crystal  space group  system  method  remark  result
loss of one H atom from adsorbed (CH₃)₂NNH₂ to the Cu(111) surface, leaving CH₃N(CH₂)NH₂* and H*  -  -  optB88-vdW//rev-vdW-DF2  the same calculation in rev-vdW-DF2 missed its lab check  transition-state energy relative to the adsorbed reactant 1.23 eV; transition-state energy referenced to the vapor-phase reactant 0.27 eV
gaseous SnMe3(NSi2H6)⁺  -  doublet, cation of: (disilylamido)trimethyltin  ωB97X-D3(BJ)  -  net Hirshfeld charge on the Sn atom 0.63 e; net charge on each methyl ligand from Hirshfeld population analysis -0.02 e; Hirshfeld charge on the disilylamido ligand 0.42 e; Hirshfeld spin population ρ_spin(Sn) 0.02; Hirshfeld ρs per Me ligand 0; Hirshfeld spin population on the disilylamido ligand 0.94
low-density a-InGaZnO₄ model with ρ = 5.53 g·cm⁻³  -  O atom (bonded to 1 Ga and 3 Zn at 1.93 to 2.02 Å), pristine structure from quench run 7  HSE06 on r2SCAN geometries  such values missed their lab check; a learned potential made the glass  C_Q(¹⁷O) 2.31 MHz
Gd–Ge co-doped polar o-phase Hf₀.₅Zr₀.₅O₂ (Pca2_1) with Gd on 12.5% and Ge on 6.25% of cation sites, compensated by vacancies on 3.12% of O sites  -  no applied stress, one SQS realization with cell contents Hf₁₃Zr₁₃Gd₄Ge₂O₆₂  r2SCAN+rVV10  -  average dynamical charge of Gd, Born (transverse) 4.06 e; average dynamical charge of Hf, Born (transverse) 5.21 e; average dynamical charge of Zr, Born (transverse) 5.26 e; average dynamical charge of Ge, Born (transverse) 3.88 e; average dynamical charge of O, Born (transverse) -2.58 e
hydroxylated monoclinic ZrO₂(1̄11) facet bearing 4.5 bridging OH groups per square nanometer  -  reaction OH* + AcOH → OAc* + H2O (AcOH = acetic acid), A = 1.33 nm² per cell  ωB97M-V//r2SCAN+rVV10  not checked against measurements; the product isn't quite the equation's  reaction energy from the separated reactants to the adsorbed products -1.68 eV; net reaction energy with reactants and products at infinite separation -1.16 eV
gas-phase reaction Sc(Me-amd)Cp2 → Sc(Me-amd)Cp + Cp  -  Me-amd: N,N'-dimethylacetamidinate  PBE0-D3(BJ)  not checked against measurements  heat of reaction, ΔH, at 298 K 393.5 kJ mol⁻¹; ΔS_rxn (298 K, 1 bar) 210 J/(mol K)
otherwise H-saturated Si(001)(2×1)  -  reaction SnCl4(g) → SnCl3* + Cl* (dissociative adsorption; SnCl3 goes to the Ge atom and Cl to the Si atom) at neighbouring atoms of two dimers in one row (bare Si and bare Ge), A = 2.36 nm² per surface cell  r2SCAN+rVV10  this method missed its lab check on barriers; no saddle was found; the barrier from the intact adsorbed state is unknown  activation energy from the start of the reaction path 0.00 eV
Hf₀.₅Zr₀.₅O₂:Tm (18.8 cat%) in the monoclinic P21/c phase with compensating V_O on 4.69% of sites  -  no applied stress, one SQS realization with cell contents Hf₁₃Zr₁₃Tm₆O₆₁  HSE06 hybrid DFT  not checked against measurements; 4f levels left out  calculated band gap (counting any defect levels) 5.22 eV
Ge-Si bond breaking by F⁻(aq) in SiGe modeled as a GeF₃-SiH₃ cluster  -  explicit solvation by 3 further H2O, 1 mol dm⁻³ etchant, associative mechanism as an alternative to the lowest route found  PBE0-D3(BJ)/SMD//B3LYP-D4  this method missed its lab check; rough, as a constrained structure stands in for a saddle; ωB97M-V's barriers for Ge and SiGe are far above those from measured etch rates  activation free energy at 25 °C (largest rise from the reactants or any earlier minimum) 156.1 kJ mol⁻¹
2×1-reconstructed Si(100) slab with both atoms of every dimer singly H-terminated  -  C atom (in C5H6F3O2; bonded to 3 H and C) of reacted trifluoroacetylacetone (enol) (turned into C5H6F3O2 (with H from the slab, on Si)), adsorbate coverage of 0.85 per nm²  r2SCAN+rVV10  other products may be lower  C-H bond distance 1.09 Å; C–C bond length 1.49 Å; vertical offset Δz from the highest non-H atom of the pre-adsorption surface 5.1 Å
AlH3(N(CH3)3) adsorbed on Al/Sc-terminated Al3Sc(111) precovered with 10.3 Sc per nm²  -  1.16 nm² cell  RPBE//rev-vdW-DF2  the same calculation in rev-vdW-DF2 missed its lab check on clean surfaces; it may split as it lands  adsorption energy (negative values indicate binding) -1.88 eV
tetragonal (P42/nmc) ZrO₂:Al with Al at a cation-site fraction of 6.25% and compensating V_O at an O-site fraction of 1.56%  -  Zr₃₀Al₂O₆₃ SQS supercell, one configuration, matched to the polar phase's (001) plane at -3% biaxial strain, own lowest-energy orientation  r2SCAN+rVV10  -  density 6.025 g/cm3; effective polar phonon wavenumber 248 cm-1
gas-phase dissociation YCl2(OEt)⁻ → YCl2⁻ + OEt  -  -  ωB97M-V//ωB97X-D3(BJ)  not checked against measurements; a structure keeps a stray imaginary mode  dissociation energy D_0 4.45 eV
wurtzite GaN  P63mc  Ag on Ga's site, charge -2, no free-carrier scattering, 1e20 defects/cm³  r2SCAN + T-matrix and Boltzmann transport  this method missed its lab check on dopants that give free carriers  average phonon-defect scattering rate at 1 THz due to the mass difference only 0.014 ns⁻¹; average phonon-defect scattering rate at 1.5 THz due to the mass difference only 0.079 ns⁻¹; average phonon-defect scattering rate at 2 THz due to the mass difference only 0.29 ns⁻¹; average phonon-defect scattering rate at 3 THz due to the mass difference only 2.5 ns⁻¹; average phonon-defect scattering rate at 4 THz due to the mass difference only 21 ns⁻¹; average phonon-defect scattering rate at 6 THz due to the mass difference only 17 ns⁻¹
homogeneous gas reaction in which SiH₂I₂ and AlH₃ swap ligands to yield SiH₃I and AlH₂I  -  -  CCSD(T)//ωB97X-D3(BJ)  not checked against measurements  reaction enthalpy ΔHr (298 K) -75.9 kJ mol⁻¹
a single Cu adatom on Mo(110) with Ti in a quarter of its top layer  -  -  transition-state theory on r2SCAN+rVV10  not checked against measurements; the added element's arrangement is assumed  rate constant k_hop(25 °C) per path, easiest direction 190000 s⁻¹; rate constant k_hop(100 °C) per path, easiest direction 4.9e+06 s⁻¹; rate constant k_hop(250 °C) per path, easiest direction 2e+08 s⁻¹; rate constant k_hop(400 °C) per path, easiest direction 1.5e+09 s⁻¹